{"compound": "TlCu₃In₆SiTe₁₃", "space_group": "#146", "system": "(31̄2̄1) surface plane", "method": "r2SCAN+rVV10", "remark": "perhaps lowered by a distortion", "surface energy [J/m²]": 0.49}
{"compound": "LiCa5BiS2F10", "space_group": "I4mm", "system": "(001) surface", "method": "r2SCAN", "surface energy [J/m²]": 0.17}
{"compound": "Sr₁₀Mg₅W₃Mo₂O₃₀", "space_group": "#87", "system": "(1 0 0) surface plane", "method": "r2SCAN", "surface energy [J/m²]": 1.21}
{"compound": "CdZnGe₂AsP₃", "space_group": "#1", "system": "(1 1 1̄) surface plane", "method": "r2SCAN", "surface energy [J/m²]": 0.82}